formula, system, theory, remark, result
amorphous SiO₂ film surface with an areal OH density of 4.1/nm², "reaction O-[C6H15Si]* + Ru(EtCp)2 → O-Ru(EtCp)* + [C6H15Si]EtCp (Ru(EtCp)2 = bis(ethylcyclopentadienyl)ruthenium) at a full inhibitor layer of butyl(dimethylamino)dimethylsilane (bound by SiMe2(nBu)(NMe2) + H* → SiC6H15* + C2H7N; 2.1 per nm²), less one molecule per cell,, 1.45 nm² cell", rev-vdW-DF2//r2SCAN+rVV10, "not checked against measurements; a higher saddle may lie on the way; from a constrained structure, not a true saddle; one patch of a glass that a learned potential made; the slab has a lower form", apparent barrier (transition state vs. separated reactants) 3.04 eV; activation barrier from the adsorbed state 4.04 eV
amorphous Al2O3 with 7.2 OH per nm², "reaction O-H* + MoCl5 → O-MoCl4* + HCl at a full inhibitor layer of 1-octanethiol (bound by OctSH + OH* → C8H17S* + H2O; 4.5 per nm²), 1.11 nm² cell", rev-vdW-DF2//r2SCAN+rVV10, "not checked against measurements; a higher saddle may lie on the way; from a constrained structure, not a true saddle; one patch of a glass that a learned potential made; the slab has a lower form", "apparent barrier (transition state vs. separated reactants) 2.19 eV; activation barrier from the adsorbed state 2.64 eV; inhibitor-induced shift in transition-state energy (inhibited minus uninhibited surface, each at its best site) 3.20 eV"
a-Si₃N₄ slab terminated by NH₂ (4.3 nm⁻²) and NH (4.3 nm⁻²), "reaction [C2H2N3]* + Ru(EtCp)2 → EtCp* + [C2H2N3]Ru(EtCp) (Ru(EtCp)2 = bis(ethylcyclopentadienyl)ruthenium) at a full inhibitor layer of 1,2,4-triazole (bound by triazole + NH2* → C2H2N3* + NH3; 3.4 per nm²), 1.16 nm² cell", HSE06-D3(BJ)//r2SCAN+rVV10, "not checked against measurements; from a constrained structure, not a true saddle; its edge-sharing tetrahedra may be unusually reactive; one patch of a glass that a learned potential made; the slab has a lower form", apparent barrier (transition state vs. separated reactants) 4.45 eV; activation barrier from the adsorbed state 5.40 eV
hydrogenated amorphous silicon carbon nitride (SiCN:H) with 39 at.% H (model composition Si₃₆N₂₂C₂₈H₅₄), "reaction Si-N + NH3 → Si-NH2 + H-N of one molecule with one Si-N bond, at one 1.72 Å bond picked as typical, with the attacked Si bonded to 2 N and 2 C, and the leaving N to 3 Si at angles of 113° and 121° to the bond", rev-vdW-DF2 on r2SCAN+rVV10 geometries, "barely checked against measurements; the glass is a bond-switching model; probably about 0.2 eV too low, to judge by coupled cluster on molecules; the attacked bond doesn't fully break; a higher saddle may lie on the way", TS energy (relative to the isolated molecule and bare glass) 2.13 eV; barrier height from the molecule's lowest-energy configuration adjacent to the bond 2.55 eV
amorphous InGaZnO₄ film surface with an areal OH density of 6.9/nm², "reaction HfCl4 → HfCl4* (between the inhibitors) at a full inhibitor layer of (dimethylamino)trimethylsilane (bound by SiMe3(NMe2) + H* → SiC3H9* + C2H7N; 3.4 per nm²), less one molecule per cell,, 1.16 nm² cell", r2SCAN+rVV10, not checked against measurements; one patch of a glass that a learned potential made; the slab has a lower form; the top may be a constrained point on the way into the layer, apparent barrier (transition state vs. separated reactants) -0.26 eV; activation barrier from the adsorbed state 0.25 eV
bare Mo(110) surface, "reaction [C4H10N]* + MoO2Cl2 → Cl* + [C4H10N]MoO2Cl* at a full inhibitor layer of butylamine (bound by BuNH2 → C4H10N* + ½ H2; 5.9 per nm²), less one molecule per cell,, 1.54 nm² cell", optB88-vdW//r2SCAN+rVV10, not checked against measurements; the top may be a constrained point on the way into the layer, apparent barrier (transition state vs. separated reactants) 0.00 eV
bare W(110) surface, "reaction HfCl4 → HfCl3* + Cl* at a full inhibitor layer of 1-hexyne (bound by BuCCH → C6H9* + ½ H2; 5.4 per nm²), 1.48 nm² cell", r2SCAN+rVV10, "not checked against measurements; the inhibitors move aside, over an unknown barrier; the top may be a constrained point on the way into the layer", "apparent barrier (transition state vs. separated reactants) 1.58 eV; inhibitor-induced shift in transition-state energy (inhibited minus uninhibited surface, each at its best site) 4.60 eV"
bare Ru(0001) surface, "reaction Ru(tmm)(CO)3 → Ru(tmm)(CO)2* + CO* (Ru(tmm)(CO)3 = tricarbonyl(trimethylenemethane)ruthenium) at a full inhibitor layer of ethanethiol (bound by EtSH → C2H5S* + ½ H2; 6.3 per nm²), 1.57 nm² cell", r2SCAN+rVV10, "not checked against measurements; a higher saddle may lie on the way; a spectator ligand has slipped on or left its metal; an unconfirmed saddle; the inhibitors move aside, over an unknown barrier", "apparent barrier (transition state vs. separated reactants) 1.98 eV; activation barrier from the adsorbed state 2.41 eV; inhibitor-induced shift in transition-state energy (inhibited minus uninhibited surface, each at its best site) 5.92 eV"
amorphous HfO2 with 6.7 OH per nm², "reaction ZrCp(NMe2)3 → Zr(C5H5)(NMe2)2* + NMe2* (ZrCp(NMe2)3 = (cyclopentadienyl)tris(dimethylamido)zirconium), 1.19 nm² cell", r2SCAN+rVV10, this method missed its lab check on barriers; a lower path may exist; one patch of a glass that a learned potential made; the saddle may be that of another motion, apparent barrier (transition state vs. separated reactants) -0.30 eV
clean TiN(100) surface, "reaction [CH3O]* + Ru(EtCp)2 → EtCp* + [CH3O]Ru(EtCp) (Ru(EtCp)2 = bis(ethylcyclopentadienyl)ruthenium) at a full inhibitor layer of trimethoxy(propyl)silane (bound by Si(nPr)(OMe)3 → SiC5H13O2* + CH3O*; 1.7 per nm²), less one molecule per cell,, 1.78 nm² cell", optB88-vdW//r2SCAN+rVV10, not checked against measurements; an unconfirmed saddle; its electronic state is in doubt, apparent barrier (transition state vs. separated reactants) 1.17 eV; activation barrier from the adsorbed state 2.33 eV
bare Cu(111) surface, "reaction [I]* + Hf(NMe2)4 → NMe2* + [I]Hf(NMe2)3 (Hf(NMe2)4 = tetrakis(dimethylamido)hafnium) at a full inhibitor layer of iodoethane (bound by EtI → C2H5* + I*; 2.7 per nm²), less one molecule per cell,, 1.48 nm² cell", r2SCAN+rVV10, not checked against measurements, "apparent barrier (transition state vs. separated reactants) 0.14 eV; activation barrier from the adsorbed state 1.24 eV; final-state energy with products adsorbed, relative to reactants at infinite separation -0.32 eV; E(separated products) − E(separated reactants) 0.61 eV"
amorphous TiO₂ film surface with an areal OH density of 4.1/nm², "reaction [C4H10O3P]H* + Hf(NMe2)4 → [C4H10O3P]Hf(NMe2)3* + HNMe2 (Hf(NMe2)4 = tetrakis(dimethylamido)hafnium) at a full inhibitor layer of butylphosphonic acid (bound by BuPO3H2 + OH* → PC4H10O3* + H2O; 3.4 per nm²), 1.46 nm² cell", optB88-vdW//r2SCAN+rVV10, "not checked against measurements; from a constrained structure, not a true saddle; one patch of a glass that a learned potential made", apparent barrier (transition state vs. separated reactants) -1.44 eV
amorphous Ta2O5 with 4.7 OH per nm², "reaction [C4H9O3P]H* + MoO2Cl2 → [C4H9O3P]MoO2Cl* + HCl at a full inhibitor layer of butylphosphonic acid (bound by BuPO3H2 + OH* → PC4H10O3* + H2O; 4.7 per nm²), 1.27 nm² cell", r2SCAN+rVV10, not checked against measurements; one patch of a glass that a learned potential made; the slab has a lower form, "apparent barrier (transition state vs. separated reactants) 0.53 eV; activation barrier from the adsorbed state 1.01 eV; final-state energy with products adsorbed, relative to reactants at infinite separation 0.46 eV; E(separated products) − E(separated reactants) 0.17 eV"
HfSiO₄ in the amorphous state, "reaction Si-O + H2 → Si-H + H-O of one molecule with one Si-O bond, at one 1.62 Å bond picked for a low transition state, with the attacked Si bonded to 4 O, and the leaving O to 1 Si and 2 Hf at angles of 98° and 155° to the bond", rev-vdW-DF2 on r2SCAN+rVV10 geometries, "barely checked against measurements; a learned potential made the glass; other bonds change too; probably about 0.2 eV too low, to judge by coupled cluster on molecules; the search is unsure in glasses with a metal; the attacked bond doesn't fully break", TS energy (relative to the isolated molecule and bare glass) 1.44 eV; barrier height from the molecule's lowest-energy configuration adjacent to the bond 1.17 eV
bare Pt(111) surface, "reaction Mo(cht)(CO)3 → Mo(cht)(CO)2* + CO* (Mo(cht)(CO)3 = tricarbonyl(cycloheptatriene)molybdenum), 1.07 nm² cell", r2SCAN+rVV10, this method missed its lab check on barriers; its electronic state is in doubt, apparent barrier (transition state vs. separated reactants) -3.79 eV